At the NEVPT2 level, In12Mg11Y10O44 [P-1] shows an energy of Ni²⁺'s ³T1(F) band of 1.33 eV and an energy of Ni²⁺'s ³T1(P) band of 3.02 eV.